Simulation summary

When a complex of added H and an As dangling bond (back bonds to two Ga and one In) in the vicinity of the Al2O3–In0.5Ga0.5As(110) interface (0.6 Å below interface 1 on the In0.5Ga0.5As side, top Al2O3/In0.5Ga0.5As(110) interface) is calculated with r2SCAN (remark: one site in one model; shallow levels aren't counted; a lower structure may be missing), the stable charge across the gap of In0.5Ga0.5As is 0.00 e.